trigonal Ti₂ZrC₃ [P3̄m1]; DFT-r2SCAN; bulk modulus B: 247 GPa
orthorhombic Ga₂Co₂Bi₂O₉ [Pbam], spin polarization neglected; r2SCAN+U+rVV10; volumetric mass density: 7.50 g/cc
(101̄1) hexagonal AuPtHo surface [P6̄2m]; DFT-r2SCAN; specific surface energy: 1.25 J/m^2
Ca2CuO3 [Immm]; r2SCAN linear response; magnon bandwidth from linear-response theory: 473 meV; θ_CW (linear response): -374 K; linear-response magnon speed: 268.8 km s⁻¹; mean-field Néel temperature T_N from linear-response theory: 485 K
trigonal InSc₃LaN₅ [P3]; DFT-r2SCAN; atomic volume: 13.8 Å3/atom
monoclinic Cr₂GeTe₃ [P2₁/m]; r2SCAN+rVV10; ΔH_f: -0.35 eV atom⁻¹
(102) monoclinic HgGeSe surface [P2₁/m]; r2SCAN+rVV10; specific surface energy: 0.38 J/m^2
orthorhombic CrBe₃N₄ [Pmn2₁]; DFT-r2SCAN; volumetric mass density: 3.42 g/cc; ΔE vs. competing phases: 133 meV/atom; cohesive energy: 5.10 eV atom⁻¹